First-principles data

[HSE06] Ni10InSn5 (Immm) (remark: doubtful: the cell and its end members may not have kept one structure): mixing energy relative to Ni5In3 and Ni5Sn3 in the Cmmm structure = -2.692 meV atom⁻¹